When a Zn atom (bonded to 3 O; 3.85 Å from the defect) at an O vacancy (charge 0; the missing O was bonded to 1 In and 3 Zn; nearest metals Zn at 1.7 Å, In at 1.8 Å, Zn at 2.1 Å, Zn at 2.2 Å and Zn at 3.2 Å) in amorphous InZnO_x (In/Zn = 1/5) is calculated with LAK on r2SCAN geometries (remark: such values missed their lab check; a learned potential made the glass; includes a lasting rearrangement of the glass), the electric quadrupole interaction constant C_Q(⁶⁷Zn) is 54.7 MHz.
When a Zn atom (bonded to 4 O; 3.88 Å from the defect) at an O vacancy (charge 0; the missing O was bonded to 1 Ga and 2 Zn; nearest metals Zn at 1.6 Å, Zn at 1.6 Å, Ga at 2.4 Å, Zn at 2.7 Å and Zn at 2.8 Å) in amorphous GaZnO_x (Ga/Zn = 1/5) is calculated with DFT (r2SCAN) (remark: such values missed their lab check; a learned potential made the glass), the electric quadrupole interaction constant C_Q(⁶⁷Zn) is -12.9 MHz and the electric-field-gradient (EFG) asymmetry η is 0.66.
When a Zn atom (bonded to 4 O at 1.97 to 2.04 Å) in amorphous InZnO_x (In/Zn = 1/2) (pristine, quenched model 5) is calculated with HSE06 on r2SCAN geometries (remark: such values missed their lab check; a learned potential made the glass), the electric quadrupole interaction constant C_Q(⁶⁷Zn) is 21.6 MHz.
We ran HSE06 on r2SCAN geometries on a Zn atom (bonded to 4 O; 2.52 Å from the defect) at an O vacancy holding two H (charge +2; as one H on metal and a hydroxyl; the missing O was bonded to 1 Ga and 3 Zn; nearest metals Ga at 1.7 Å, Zn at 2.1 Å, Zn at 2.3 Å, Zn at 2.9 Å and Ga at 3.4 Å) in amorphous GaZnO_x (Ga/Zn = 1/2) (remark: such values missed their lab check; a learned potential made the glass) and found that its electric quadrupole interaction constant C_Q(⁶⁷Zn) is 18.3 MHz.
When a Zn atom (bonded to 4 O at 1.93 to 2.03 Å) in amorphous GaZnO_x (Ga/Zn = 1/1) (pristine, quenched model 8) is calculated with DFT (r2SCAN) (remark: such values missed their lab check; a learned potential made the glass), the electric quadrupole interaction constant C_Q(⁶⁷Zn) is 21.9 MHz and the electric-field-gradient (EFG) asymmetry η is 0.70.
When a Zn atom (bonded to 4 O; to 3 O without the defect; 2.73 Å from the defect) at interstitial H (charge -1; as a hydroxyl; nearest metals Ga at 2.3 Å, Zn at 2.3 Å, Zn at 2.6 Å, Zn at 2.7 Å and Zn at 2.8 Å) in amorphous In-Ga-Zn oxide (In:Ga:Zn = 1:3:6) is calculated with HSE06 on r2SCAN geometries (remark: such values missed their lab check; a learned potential made the glass; metals trap two of the electrons, and in HSE06 such forms are almost never as stable as charge +1), the electric quadrupole interaction constant C_Q(⁶⁷Zn) is -32.5 MHz.